Computed values

GaAlO3 (space group Pm-3m) by DFT (PBEsol) => volume 9.6 Å³ per atom
zinc-blende aluminium phosphide (space group F-43m), -1.5% uniaxial deformation along [110] by DFT (PBEsol) => density 2.371 g/cm³, mean distance to the nearest neighbour 2.358 Å, shortest distance from Al to its first shell of neighbours 2.358 Å, longest distance from Al to its first shell of neighbours 2.367 Å, mean transverse strain 0.390 % [experiment: unstrained AlP (F-43m): density = 2.38 g/cm³ (298 K)]
CuAu (space group P4/mmm), with the lattice vectors of CuIn by DFT (PBE) (remark: doubtful) => mean Fermi velocity 9.095 10⁵ m/s
AgCu7O4 (space group P2/m) by DFT (r2SCAN) (remark: doubtful) => lattice constant c 6.445 Å, β of the conventional cell 97.74 °
defect chalcopyrite mercury gallium selenide, (001)-plane biaxial strain: -2% by PBE0@PBE => calculated band gap 2.47 eV [experiment: unstrained HgGa2Se4 (I-4): band gap = 1.95 eV (single crystal, photoelectric measurements)]
HfZrO4 (space group P-4m2), +0.8% uniaxial strain along [001] by DFT (PBEsol) => static permittivity 60.4 [experiment: Hf0.5Zr0.5O2 (alloy, Pca21): static permittivity = 33.66 (at 100 kHz, 12 nm ALD ferroelectric film between TiN electrodes, annealed at 500 °C, from butterfly-shaped voltage sweep, capacitance-voltage)]
CaPd5 (space group P6/mmm), on the lattice of SrPd5 by PET-OMAD-S (machine-learned potential) => lowest optical phonon at the zone centre (negative if imaginary) 57.05 cm⁻¹
In3GaSe4, two-dimensional structure by HSE06@PBE => calculated band gap 2.38 eV
ScAl2GaO6 (space group R3), under +3.38% shear between [1-100] and [0001] by SCAN => calculated smallest direct gap 5.159 eV
Zr8Si7Ge (space group C2/m) by DFT (PBEsol) => mean distance from the Zr site to its 12 nearest neighbours 2.974 Å
Pb2SnS3 (space group P-3m1) by DFT (PBEsol) (remark: doubtful) => shear modulus (Hill average) 33.57 GPa, Young's modulus (Hill average) 85.01 GPa, elastic constant C11 103.0 GPa, elastic constant C12 31.20 GPa, elastic constant C13 47.38 GPa, elastic constant C33 87.54 GPa
TaVN2 (space group Pmm2), -1% uniaxial deformation along [100] by DFT (PBE) => lattice constant a 2.761 Å, lattice constant b 2.874 Å, lattice constant c 4.932 Å, density 11.03 g/cm³, mean distance to the nearest neighbour 2.138 Å, shortest distance from N to its first shell of neighbours 2.123 Å
TaNbO5 (space group Pm), (010)-plane biaxial strain: -1% by DFT (LDA) (remark: doubtful) => mean electron mass 0.44 electron masses
Be3ZnO4 (space group Amm2), +1.5% uniaxial strain along [010] by GW (G₀W₀@PBE) => calculated smallest direct gap 5.859 eV
Hg2ZnTe3 (space group C2) by DFT (PBEsol) => bulk modulus 35 GPa
zirconium orthosilicate (space group F-43m) by DFT (PBE) => bulk modulus 102 GPa [experiment: ZrSiO4 (zircon, I41/amd): bulk modulus = 227.98 GPa (single crystal, 298 K, adiabatic, Hill average from single-crystal elastic constants, ultrasonic pulse)]
half-Heusler TaFeSb by MACE-MPA-0 (machine-learned potential) => lowest optical phonon at the zone centre (negative if imaginary) 113.4 cm⁻¹
westerveldite (iron arsenide) by LAK (remark: doubtful) => density of states within about 0.2 eV of the Fermi level 0.073 states/eV per atom
Pt3Ni3Ge2Si (space group Pm), (001)-plane biaxial strain: -4.5% by DFT (PBEsol) => longest distance from Ge to its first shell of neighbours 2.779 Å, strain normal to the (001) plane 6.140 %
L12 Fe3Pt (space group Pm-3m) by LAK => net moment 2.39 μB per atom [experiment: saturation moment per atom = 2.2 μB (Cu3Au (L1_2) type, ordered, extrapolated to 0 K, magnetization)]
BaTiO2Te (space group I4mm), with the lattice vectors of PbTiO2Te by DFT (PBE) => density of states within about 0.2 eV of the Fermi level 0.266 states/eV per atom
HgZnTe2 (space group P-4m2) by Stillinger-Weber (force field) (remark: without LO-TO splitting) => top optical phonon 260 cm⁻¹
Hf4WC5 (space group R-3m) by LAK => density of states within about 0.2 eV of the Fermi level 0.169 states/eV per atom
VPt3 (space group Pm-3m), -1.5% (111) biaxial strain, out-of-plane dimension fixed by DFT (PBE) => density of states within about 0.2 eV of the Fermi level 1.079 states/eV per atom, spin polarisation near the Fermi level 72.46 %, largest spin moment on one atom 1.415 μB, energy relative to the unstrained cell 13.02 meV/atom, mean in-plane stress, positive in tension -9.525 GPa [experiment: unstrained VPt3 (phase not stated): ordered moment = 1 μB (for V, 1.7 K, atomically ordered)]